Computed values

compound  symmetry  method  volume [Å³/atom]
tetragonal LiNaO₂Rb₂  P4/nmm  r²SCAN  16.5